DFT results

| Compound | Theory | Minimum adsorbate–surface Cl–Si distance [angstrom] | Minimum adsorbate–surface Cl–Mo distance [angstrom] |
|---|---|---|---|
| atomic Cl adsorbed on Si-terminated hexagonal MoSi2(10-11) | rev-vdW-DF2 | 2.23 | 2.60 |